[hybrid DFT (HSE06)] LiAl(BF₄)F₃ (R3, no. 146): calculated Eg (direct) = 9.11 eV
[r2SCAN+rVV10] RbBr₂ (C2/m, no. 12) (remark: without LO-TO splitting): highest-frequency Γ mode without LO–TO splitting = 183 cm^-1